Simulation summary

| Compound | Symmetry | System | Theory | Result |
|---|---|---|---|---|
| L12 CrPt3 | Pm-3m | Pd substituting for Cr, 12.5% Pd | PBEsol+DMFT | largest persistent d-electron local moment in the paramagnet 3.612 Bohr magnetons; maximum equal-time d-shell moment 3.836 Bohr magnetons |
| InCuGeO4 | Cc | substitutional chromium on the germanium site, 1 in 4 | PBEsol+DMFT | largest persistent d-electron local moment in the paramagnet 2.015 Bohr magnetons; maximum equal-time d-shell moment 2.362 Bohr magnetons |
| 6R-TaS2 | R3m | V substituting for Ta (site 2 of 2), 1 in 8 | PBEsol+DMFT | largest persistent d-electron local moment in the paramagnet 1.237 Bohr magnetons; maximum equal-time d-shell moment 2.113 Bohr magnetons |
| Pd3PtP | C2/m | - | PBEsol+DMFT | largest persistent d-electron local moment in the paramagnet 0.012 Bohr magnetons; maximum equal-time d-shell moment 0.738 Bohr magnetons; quasiparticle mass renormalization 1.035 |
| HCrO2 | Cc | - | PBEsol+DMFT | largest persistent d-electron local moment in the paramagnet 2.931 Bohr magnetons; maximum equal-time d-shell moment 3.065 Bohr magnetons |
| PtNi5Co10 | Immm | - | PBEsol+DMFT | largest persistent d-electron local moment in the paramagnet 1.066 Bohr magnetons; maximum equal-time d-shell moment 1.698 Bohr magnetons; quasiparticle mass renormalization 2.709 |
| MnNiGe | Cmcm | - | PBEsol+DMFT | largest persistent d-electron local moment in the paramagnet 2.773 Bohr magnetons; maximum equal-time d-shell moment 3.125 Bohr magnetons |
| TiZr2HfN2(010) slab | Amm2 | 3.8 Å film | PBEsol+DMFT | largest persistent d-electron local moment in the paramagnet 0.201 Bohr magnetons; maximum equal-time d-shell moment 1.466 Bohr magnetons; quasiparticle mass renormalization 1.074 |